DFT results

We ran r²SCAN on BeAs2 (space group P21/c) (at 300 K) and found that its phonon frequency below which 50% of the heat is carried for a grain size of 100 nm is 88 1/cm and its phonon frequency below which 90% of the heat is carried for a grain size of 100 nm is 180 1/cm.

When orthorhombic K3Cu2O4 (space group Cmcm) (at 600 K) is calculated with r²SCAN, the phonon frequency below which 50% of the heat is carried for a grain size of 100 nm is 67 1/cm and the phonon frequency below which 90% of the heat is carried for a grain size of 100 nm is 380 1/cm.

We ran r²SCAN on olivine-type magnesium thioaluminate (at 600 K) and found that its phonon frequency below which 50% of the heat is carried for a grain size of 100 nm is 84 1/cm and its phonon frequency below which 90% of the heat is carried for a grain size of 100 nm is 226 1/cm.

We ran r²SCAN on GdNiBi (space group F-43m) (at 600 K) and found that its phonon frequency below which 50% of the heat is carried for a grain size of 100 nm is 72 1/cm and its phonon frequency below which 90% of the heat is carried for a grain size of 100 nm is 116 1/cm.

We ran r2SCAN+U on KCrV2O7 (space group P2/c) (at 600 K) and found that its phonon frequency below which 50% of the heat is carried for a grain size of 100 nm is 77 1/cm and its phonon frequency below which 90% of the heat is carried for a grain size of 100 nm is 404 1/cm.

We ran r2SCAN+U on monoclinic Sr6Co5O15 (space group C2) (at 600 K) and found that its phonon frequency below which 50% of the heat is carried for a grain size of 100 nm is 81 1/cm and its phonon frequency below which 90% of the heat is carried for a grain size of 100 nm is 357 1/cm.

When orthorhombic BaCuScTe2Se (space group Cmcm) (at 600 K) is calculated with r2SCAN+rVV10, the phonon frequency below which 50% of the heat is carried for a grain size of 100 nm is 44 1/cm and the phonon frequency below which 90% of the heat is carried for a grain size of 100 nm is 126 1/cm.

When tetragonal MnCrSnO6 (space group P42nm) (at 600 K) is calculated with r2SCAN+U, the phonon frequency below which 50% of the heat is carried for a grain size of 100 nm is 113 1/cm and the phonon frequency below which 90% of the heat is carried for a grain size of 100 nm is 297 1/cm.

When Ca2CuZn2As3 (space group P63/mmc) (at 300 K) is calculated with r²SCAN, the phonon frequency below which 50% of the heat is carried for a grain size of 100 nm is 69 1/cm and the phonon frequency below which 90% of the heat is carried for a grain size of 100 nm is 137 1/cm.

We ran r2SCAN+rVV10 on tetragonal AuAl5Te8 (space group P-42m) (at 300 K) and found that its phonon frequency below which 50% of the heat is carried for a grain size of 100 nm is 59 1/cm and its phonon frequency below which 90% of the heat is carried for a grain size of 100 nm is 277 1/cm.

When monoclinic CuNiFe4O8 (space group C2/m) (at 300 K) is calculated with r2SCAN+U, the phonon frequency below which 50% of the heat is carried for a grain size of 100 nm is 101 1/cm and the phonon frequency below which 90% of the heat is carried for a grain size of 100 nm is 246 1/cm.

When rhombohedral LaZnPO (space group R-3m) (at 600 K) is calculated with r²SCAN, the phonon frequency below which 50% of the heat is carried for a grain size of 100 nm is 72 1/cm and the phonon frequency below which 90% of the heat is carried for a grain size of 100 nm is 133 1/cm.

We ran r²SCAN on tetragonal CdSiN2 (space group I-42d) (at 300 K) and found that its phonon frequency below which 50% of the heat is carried for a grain size of 100 nm is 91 1/cm and its phonon frequency below which 90% of the heat is carried for a grain size of 100 nm is 418 1/cm.

We ran r2SCAN+U on rhombohedral MnCr2SnO6 (space group R3) (at 300 K) and found that its phonon frequency below which 50% of the heat is carried for a grain size of 100 nm is 100 1/cm and its phonon frequency below which 90% of the heat is carried for a grain size of 100 nm is 234 1/cm.

We ran r2SCAN+rVV10 on tetragonal HoAgTe2 (space group P-421m) (at 300 K) and found that its phonon frequency below which 50% of the heat is carried for a grain size of 100 nm is 32 1/cm and its phonon frequency below which 90% of the heat is carried for a grain size of 100 nm is 90 1/cm.

We ran r²SCAN on chalcocyanite (copper sulfate) (at 300 K) and found that its phonon frequency below which 50% of the heat is carried for a grain size of 100 nm is 71 1/cm and its phonon frequency below which 90% of the heat is carried for a grain size of 100 nm is 226 1/cm.